Computed values

With HISS, we obtain for tetragonal SrMoFeP2 [I-4m2] (collinear up-up-down state) a density of states within about 0.4 eV of the Fermi energy of 0.233 states/eV per atom, a spin polarization around the Fermi energy of 4.55 % and a max. atomic spin moment m_s of 2.837 Bohr magnetons. With r2SCAN, we obtain for Ag3TaSSe3 [R3m] a cell volume per atom of 29.6 Å^3/atom. With r2SCAN, we obtain for tetragonal Cs5CoSO2 [P4/mmm] a net magnetization of 0.22 μ_B/atom. Calculations on trigonal TaNbN2 [P-3m1] (using the TaMoN2 cell parameters) with PBEsol yield a density of states within about 0.4 eV of the Fermi energy of 0.268 states/eV per atom. Calculations on Y2NbVO8 [I-4m2] (+1% biaxial strain in the (110) plane) with DD-RSH-CAM yield a theoretical band-gap energy of 6.56 eV. Calculations on SrCa3Pt2Pd [R3m] (R3m order with 25% unlike pairs) with PBEsol yield a density of states within about 0.4 eV of the Fermi energy of 0.320 states/eV per atom and an E_rel (reference: R3m ordering, 50% unlike pairs) of 7.475 meV atom⁻¹. With N12, we obtain for monoclinic MnO (manganese(II) oxide) [Cm] (pressurized to 2 GPa) a net magnetization of 0.00 μ_B/atom. Calculations on orthorhombic In5P2Sb3 [Immm] (+3.38% shear deformation between [100] and [001]) with PET-MAD-S 1.6 (machine-learned potential) yield a strain energy E_s of 3.421 meV atom⁻¹ and a τ_shear of 1.299 GPa. With r2SCAN0, we obtain for In2GaBNP3 [P1] (+2% biaxial strain in the (010) plane) a theoretical minimum direct band gap of 1.545 eV. Calculations on monoclinic Zr3Nb2C4 [C2/m] (using the Ti3Nb2C4 cell parameters) with r2SCAN yield a theoretical band-gap energy of 0.00 eV. Calculations on tetragonal Hf5MoCo4 [P4/mmm] with MS-PBEl (remark: doubtful: it includes the strain energy of another functional's geometry) yield a formation energy from the elements of -0.41 eV per atom. Calculations on monoclinic SrZrSbAsO8 [Cm] with HSE06+BSE yield a binding energy of the first direct exciton of 1.367 eV, an optical gap (lowest bright exciton) of 3.415 eV and a BSE refractive index at 589 nm of 1.902. Calculations on Sc4SbTe4 [C2/m] (+2% uniaxial strain along [001]) with HISS yield a theoretical band-gap energy of 0.00 eV. With PBEsol, we obtain for monoclinic SrCu2NiF8 [P2/m] (remark: not the ground state) a cell volume per atom of 12.7 Å^3/atom. With PBEsol, we obtain for PbInAsSe [R3m] a theoretical band-gap energy of 0.27 eV. Calculations on V2OF5 [C2] (-2.4% biaxial strain in the (001) plane) with r2SCAN yield a cell volume per atom of 11.9 Å^3/atom.